DFT results

| Compound | Space group | Case | Functional | net magnetic moment μ [μ_B/atom] |
|---|---|---|---|---|
| Co4Ni | Immm | (001) surface, 18.3 Å film | GAM | 1.57 |